La₂Ir (P3̄m1), (101̄0) face, 7.3 Å thick layer by rev-vdW-DF2 → density of states within about 0.2 eV of the Fermi level 1.370 states/eV per atom
YCoAl₂ (Cmcm), (001) face, 14.0 Å thick layer by WC → density of states within about 0.2 eV of the Fermi level 0.685 states/eV per atom
CoAg2Cu3 (P-3m1), (10-10) surface, 9.2 Å film by DFT-LDA → density of states within about 0.2 eV of the Fermi level 0.599 states/eV per atom, spin polarisation near the Fermi level -46.75 %, largest spin moment on one atom 1.551 μB
Fe₂NiAs (I4/mmm), (100) face, 5.2 Å thick layer by r2SCAN meta-GGA → density of states within about 0.2 eV of the Fermi level 0.630 states/eV per atom, spin polarisation near the Fermi level -59.25 %, largest spin moment on one atom 3.158 μB
CaLa₄N₄ (I4/m), (101) face, 8.9 Å thick layer by r2SCAN meta-GGA → density of states within about 0.2 eV of the Fermi level 0.622 states/eV per atom
CaPt₂GaSn (P4/nmm) by HSE06 hybrid DFT → density of states within about 0.2 eV of the Fermi level 0.466 states/eV per atom
C54 TiGe2 (Fddd) by DFT-LDA → density of states within about 0.2 eV of the Fermi level 0.342 states/eV per atom
CrCo₅ (Cm), (010) face, 6.2 Å thick layer by vdW-DF2 (remark: doubtful) → density of states within about 0.2 eV of the Fermi level 1.375 states/eV per atom
Ga₃NAsSb (Imm2), (010) face, 3.9 Å thick layer by MS-PBEl (remark: doubtful: the k-points may have missed a band edge, or a crossing of bands) → density of states within about 0.2 eV of the Fermi level 0.057 states/eV per atom
V₅S₄ (I4/m), (101) face, 8.8 Å thick layer by r²SCAN+D3(BJ)-ATM → density of states within about 0.2 eV of the Fermi level 0.649 states/eV per atom
Pt₅B₂ (C2/c), (001) face, 11.4 Å thick layer by r2SCAN meta-GGA → density of states within about 0.2 eV of the Fermi level 0.437 states/eV per atom
Mg₄La₃ (I4/mmm), (001) face, 16.5 Å thick layer by r2SCAN meta-GGA → density of states within about 0.2 eV of the Fermi level 1.149 states/eV per atom